Computed values

NH3 adsorbed on Si-terminated tetragonal MoSi2(112), 1.24 nm² cell; harmonic free energies on r2SCAN+rVV10//rev-vdW-DF2 (remark: not checked against measurements; rough, and ignores reactions); equilibrium adsorbate coverage at 200 °C, p(NH3) = 10 Pa: 0.0 per nm²; equilibrium adsorbate coverage at 300 °C, p(NH3) = 10 Pa: 0.0 per nm²; equilibrium adsorbate coverage at 400 °C, p(NH3) = 10 Pa: 0.0 per nm²
layer of surface-bound CO on (010)-oriented NiSi with nickel–silicon termination (unit cell with b < a < c), 1.16 nm² cell; harmonic free energies on r2SCAN+rVV10//rev-vdW-DF2 (remark: not checked against measurements; rough, and ignores reactions); equilibrium adsorbate coverage at 200 °C, p(CO) = 10 Pa: 6.9 per nm²; equilibrium adsorbate coverage at 300 °C, p(CO) = 10 Pa: 3.5 per nm²; equilibrium adsorbate coverage at 400 °C, p(CO) = 10 Pa: 0.0 per nm²
atomic Br adlayer on the Si/Ti-terminated C54-TiSi2(131) surface (a < b < c), 1.11 nm² cell; harmonic free energies on rev-vdW-DF2 (remark: not checked against measurements; rough, and ignores reactions); equilibrium adsorbate coverage at 200 °C, p(Br2) = 10 Pa: 8.1 per nm²; equilibrium adsorbate coverage at 300 °C, p(Br2) = 10 Pa: 8.1 per nm²; equilibrium adsorbate coverage at 400 °C, p(Br2) = 10 Pa: 8.1 per nm²